DFT-r2SCAN gives an O atom (neighbours Ga at 1.87 Å (which has 3 O), Zn at 1.93 Å (4 O), In at 2.19 Å (5 O), In at 2.63 Å (4 O); 2.85 Å from the defect) at an O vacancy (charge +1; the missing O was bonded to 2 In and 1 Ga; nearest metals Ga at 1.8 Å, In at 2.1 Å, Zn at 3.3 Å, In at 3.5 Å and In at 3.7 Å) in amorphous InGaZnO4 of low density (4.75 g/cm³) (remark: not checked against measurements; a learned potential made the glass; this form is never the stable one in HSE06) a ¹⁷O isotropic hfcc of -93.0 MHz, a principal ¹⁷O HFCC (smallest in magnitude) of -75.0 MHz, a ¹⁷O hyperfine tensor eigenvalue of second-largest magnitude of -76.0 MHz and a principal ¹⁷O hyperfine coupling constant of largest magnitude of -128 MHz.